| Compound | Space group | Case | Functional | Mean distance to the nearest neighbour [Å] | Distance between the film's outermost nuclei [Å] | Shortest distance between two atoms [Å] |
|---|---|---|---|---|---|---|
| hexagonal ReB2 | P63/mmc | (10-10) surface, 7.6 Å film | PBE | 1.908 | 5.581 | 1.725 |